metal–ferroelectric–metal stack (P4mm PbTiO3 (001) film, TiN (001) electrodes, short-circuited), 17 cation planes thick, ending in TiO2, rock-salt TiN strained to fit the film, abrupt single-domain model, at the interface that the polarization points away from | r2SCAN+rVV10 (remark: not checked against measurements; the electrode is strained by up to 8.1%) | number of film-to-electrode Ti–Ti contacts, normalised by interface area: 26.6 per nm² | smallest d(Ti–Ti) between film and electrode: 3.04 Å | average titanium–titanium contact distance between the film and the electrode: 3.04 Å